We ran PBEsol on In2SbCl [Pmn21] (+2% uniaxial strain along [010], other dimensions held) (remark: without LO-TO splitting) and found that its top optical phonon is 212 cm⁻¹.